First-principles data

When PtPdNi2Si2 in P4mm is calculated with rev-vdW-DF2+SOC, the theoretical electronic band gap is 0.0 eV.
When CoIrPt4 in C2/m is calculated with HISS (remark: doubtful), the IrPt₂–CoPt₂ mixing energy (Immm endmembers as reference) is -85.22 meV atom⁻¹.
When Zr₂Ni₂Si in Immm, No. 71 is calculated with vdW-DF2 (remark: doubtful: it includes the strain energy of another functional's geometry), the formation energy is -0.5 eV/atom.
When ordered W₀.₅Mo₀.₅O₃ in R3m, No. 160 is calculated with PET-MAD-S 1.6 (machine-learned potential), the frequency of the lowest Γ-point optical mode (negative values denote imaginary frequencies) is -59.16 cm^-1.